r2SCAN meta-GGA predicts that ScAuIn₅ (P4/mmm) (uniaxially strained by -3% along [001], zero transverse strain) has a density of states within about 0.2 eV of the Fermi level of 0.408 states/eV per atom, an energy relative to the unstrained cell of 7.158 meV/atom and a uniaxial stress, positive in tension of -3.534 GPa.